Computed values

Q: What does r²SCAN-D4/SMD//B3LYP-D4 with no outer waters give for the reaction [CrO2(OH)2] + H4SiO4 ⇌ [CrO2(H3SiO4)(OH)] + H2O in aqueous solution (ligand, in any protonation state: silicate) (remark: not checked against measurements, and ωB97M-V/SMD's mean absolute error on binding constants is 8.1 log units)?
A: The log10 of the equilibrium constant at 25 °C is -1.1.

Q: What does ωB97M-V/SMD//B3LYP-D4 with 12 explicit outer waters plus a DLPNO-CCSD(T) correction found without them give for the aqueous equilibrium [VO(OH)3] + C6H6O2 ⇌ [VO(C6H5O2)(OH)2] + H2O (ligand, in any protonation state: catecholate) (remark: not checked against measurements, and ωB97M-V/SMD's mean absolute error on binding constants is 1.8 log units; a large T1 diagnostic)?
A: The log10 of the equilibrium constant at 25 °C is 1.8.

Task: estimate the LC-ωPBE-D3(BJ)/SMD//B3LYP-D4 with no outer waters result for the aqueous equilibrium [Hf(OH)4(H2O)2] + HNO2 ⇌ [Hf(NO2)(OH)3(H2O)2] + H2O (ligand, in any protonation state: nitrite) (remark: not checked against measurements, and ωB97M-V/SMD's mean absolute error on binding constants is 8.1 log units).
Answer: log10 of the equilibrium constant at 25 °C 5.4

Task: estimate the PBE0-D3(BJ)/SMD//B3LYP-D4 with no outer waters result for the solution-phase reaction C2H4O2 + [Hf(OH)6]²⁻ → H2O + [Hf(C2H3O2)(OH)5]²⁻ (solvent: water) (ligand, in any protonation state: acetate) (remark: not checked against measurements, and ωB97M-V/SMD's mean absolute error on binding constants is 8.1 log units).
Answer: log10 of the equilibrium constant at 25 °C 5.4

Task: estimate the r²SCAN-D4/SMD//B3LYP-D4 with no outer waters and a literature proton hydration energy result for the aqueous equilibrium [Hf(OH)4(H2O)2] + NO3⁻ + H⁺ ⇌ [Hf(NO3)(OH)3(H2O)3] (ligand, in any protonation state: nitrate) (remark: not checked against measurements, and ωB97M-V/SMD's mean absolute error on binding constants is 8.1 log units).
Answer: log10 of the equilibrium constant at 25 °C 2.6

Task: estimate the ωB97M-V/SMD//B3LYP-D4 with 12 explicit outer waters plus a DLPNO-CCSD(T) correction found without them result for the reaction [B(OH)3] + H2O2 ⇌ [B(HO2)(OH)2] + H2O in aqueous solution (ligand, in any protonation state: peroxide) (remark: not checked against measurements, and ωB97M-V/SMD's mean absolute error on binding constants is 1.8 log units).
Answer: log10 of the equilibrium constant at 25 °C 0.5

Q: What does PBE0-D3(BJ)/SMD//B3LYP-D4 with no outer waters and a literature proton hydration energy give for the aqueous equilibrium [Hf(OH)2(H2O)6]²⁺ + NO3⁻ + H⁺ ⇌ [Hf(NO3)(OH)(H2O)5]²⁺ + 2 H2O (ligand, in any protonation state: nitrate) (remark: not checked against measurements, and ωB97M-V/SMD's mean absolute error on binding constants is 8.1 log units)?
A: The log10 of the equilibrium constant at 25 °C is 3.8.

Task: estimate the LC-ωPBE-D3(BJ)/SMD//B3LYP-D4 with no outer waters result for the equilibrium in water between reactants [BF3(OH)]⁻ + HF and products [BF4]⁻ + H2O (remark: not checked against measurements, and ωB97M-V/SMD's mean absolute error on binding constants is 8.1 log units).
Answer: log10 of the equilibrium constant at 25 °C 7.7

Q: What does ωB97M-V/SMD//B3LYP-D4 with 12 explicit outer waters give for the reaction [Zr(OH)4(H2O)2] + NH2OH ⇌ [Zr(NH2O)(OH)3(H2O)2] + H2O in aqueous solution (ligand, in any protonation state: hydroxylamine) (remark: not checked against measurements, and ωB97M-V/SMD's mean absolute error on binding constants is 1.8 log units)?
A: The log10 of the equilibrium constant at 25 °C is 3.7 and the standard Gibbs energy of reaction at 25 °C is -21.1 kJ/mol.

Q: What does ωB97M-V/SMD//B3LYP-D4 with 12 explicit outer waters give for the aqueous equilibrium [Zr(OH)4(H2O)2] + H2NSO3⁻ + H⁺ ⇌ [Zr(H2NSO3)(OH)3(H2O)3] (ligand, in any protonation state: sulfamate) (remark: not checked against measurements, and ωB97M-V/SMD's mean absolute error on binding constants is 1.8 log units)?
A: The log10 of the equilibrium constant at 25 °C is 6.4 and the standard Gibbs energy of reaction at 25 °C is -36.5 kJ/mol.

Q: What does PBE0-D3(BJ)/SMD//B3LYP-D4 with no outer waters give for the equilibrium in water between reactants [MoO3F(H2O)]⁻ + HF and products [MoO2F2(OH)]⁻ + H2O (remark: not checked against measurements, and ωB97M-V/SMD's mean absolute error on binding constants is 8.1 log units)?
A: The log10 of the equilibrium constant at 25 °C is 5.1.

Task: estimate the ωB97M-V/SMD//B3LYP-D4 with no outer waters result for the aqueous equilibrium [Ge(OH)5]⁻ + C6H8O7 ⇌ [Ge(C6H5O7)(OH)2(H2O)]⁻ + 2 H2O (ligand, in any protonation state: citrate) (remark: not checked against measurements, and ωB97M-V/SMD's mean absolute error on binding constants is 8.1 log units).
Answer: log10 of the equilibrium constant at 25 °C 12.5 and standard Gibbs energy of reaction at 25 °C -71.5 kJ/mol